## ScCuGa2 (space group R-3m)
LDA results
average DOS within approximately ±0.2 eV of the Fermi level: 0.415 states/eV per atom
average Fermi velocity: 6.054 10⁵ m/s

## Sc4Au3In (space group R-3m)
HSE results
average DOS within approximately ±0.2 eV of the Fermi level: 0.497 states/eV per atom
GH: 41.40 GPa
Young's modulus E in the Hill approximation: 109.3 GPa
C11: 165.5 GPa
C12: 79.71 GPa
C13: 59.57 GPa

## Zn2SnSe2S2 (space group C2)
PET-OMat-S (machine-learned potential) results
shear sound speed (polycrystalline): 2.149 km s⁻¹
Debye characteristic temperature from elastic data: 242.4 K

## GaAl3As3Bi (space group R3m)
PET-OMAD-S (machine-learned potential) results
bulk modulus K: 57 GPa

## ordered Sr0.25Ca0.75O (space group Pm-3m), biaxial ε∥ = +2%, (001) plane
GGA-PBEsol results
static k value: 27.0

## ordered Ba0.75Ca0.25Te (space group Cmmm)
r2SCAN+D3(BJ) results
V/N: 40.4 Å³/atom

## GeSn2SiO8 (space group Cmm2)
GGA-PBEsol results
calculated band-gap energy: 1.43 eV

## In3Ga2As4Sb (space group R3m)
PET-OMAD-S (machine-learned potential) results
lowest Γ-point phonon frequency excluding acoustic modes (imaginary reported as negative): 13.01 1/cm
average lattice thermal conductivity at 300 K: 5.710 W/m-K
in-plane (⊥ c) lattice thermal conductivity at 300 K: 6.748 W/m-K
c-axis κ_lat at 300 K: 3.635 W/m-K
isotopically pure lattice thermal conductivity κ_pure at 300 K, averaged over x, y and z: 5.734 W/m-K